Simulation summary

r2SCAN+rVV10 run on a 4-atom Ag cluster on bare TaC(100), lowest form found, unreacted with the surface (remark: this method missed its lab check) finished: energy gain per atom on clustering of isolated adatoms (positive if clustering is favorable) = 0.61 eV, single-atom removal energy, referenced to an isolated adatom on the surface = 1.14 eV, energy per metal atom referenced to the bulk phase of the metal = 0.74 eV, binding energy per atom relative to free atoms (positive = bound) = 2.43 eV, energy cost of dividing into two surface-bound clusters with 2 and 2 atoms = 1.40 eV
r2SCAN+rVV10 run on Rh_3 on TiN(111) whose next N layer is fully replaced by F, minimum-energy geometry found, adsorbate–surface reaction allowed (remark: this method missed its lab check; it reacts with the surface, and a lower structure may well be missing; an idealized termination) finished: energy gain per atom on clustering of isolated adatoms (positive if clustering is favorable) = 1.27 eV, energy per metal atom referenced to the bulk phase of the metal = 2.14 eV, binding energy per atom relative to free atoms (positive = bound) = 3.65 eV
DFT-PBEsol run on a 3-atom Sn cluster on hydroxylated α-Al2O3(0001), with 15.3 bridging OH per nm², lowest form found, unreacted with the surface (remark: the same calculation in r2SCAN+rVV10 missed its lab check) finished: energy gain per atom on clustering of isolated adatoms (positive if clustering is favorable) = 1.07 eV, single-atom removal energy, referenced to an isolated adatom on the surface = 1.33 eV
DFT-PBEsol run on cluster of 4 Pt atoms on Cu(100), lowest-energy structure found, unreacted with the surface (remark: the same calculation in r2SCAN+rVV10 missed its lab check; a larger cell may hold a lower, longer shape) finished: energy gain per atom on clustering of isolated adatoms (positive if clustering is favorable) = 0.32 eV, single-atom removal energy, referenced to an isolated adatom on the surface = 0.22 eV, energy per metal atom referenced to the bulk phase of the metal = 0.50 eV, energy cost of dividing into two surface-bound clusters with 2 and 2 atoms = 0.69 eV
r2SCAN+rVV10 run on 2-atom Pt cluster on H-covered Si(100)-(2×1), each dimer atom bearing one H, minimum-energy geometry found, adsorbate–surface reaction allowed (remark: this method missed its lab check; it reacts with the surface, and a lower structure may well be missing) finished: energy gain per atom on clustering of isolated adatoms (positive if clustering is favorable) = 0.35 eV, energy per metal atom referenced to the bulk phase of the metal = 0.73 eV, binding energy per atom relative to free atoms (positive = bound) = 5.38 eV
rev-vdW-DF2 run on 5-atom Co cluster on the bare m-HfO2(-111) surface, lowest-energy structure found, unreacted with the surface (remark: the same calculation in r2SCAN+rVV10 missed its lab check; rests on an intact structure that is metastable against reacting with the surface; the flat form isn't level) finished: energy gain per atom on clustering of isolated adatoms (positive if clustering is favorable) = 1.54 eV, single-atom removal energy, referenced to an isolated adatom on the surface = 1.80 eV
RPBE run on cluster of 3 Ag atoms on Mo(110), lowest-energy structure found, unreacted with the surface (remark: the same calculation in r2SCAN+rVV10 missed its lab check) finished: energy gain per atom on clustering of isolated adatoms (positive if clustering is favorable) = 0.03 eV, single-atom removal energy, referenced to an isolated adatom on the surface = 0.04 eV, energy per metal atom referenced to the bulk phase of the metal = -0.27 eV, binding energy per atom relative to free atoms (positive = bound) = 2.28 eV
rev-vdW-DF2 run on a 2-atom Co cluster on bare MgO(100), lowest form found, unreacted with the surface (remark: the same calculation in r2SCAN+rVV10 missed its lab check) finished: energy gain per atom on clustering of isolated adatoms (positive if clustering is favorable) = 0.94 eV, single-atom removal energy, referenced to an isolated adatom on the surface = 1.88 eV, energy per metal atom referenced to the bulk phase of the metal = 2.92 eV, binding energy per atom relative to free atoms (positive = bound) = 2.26 eV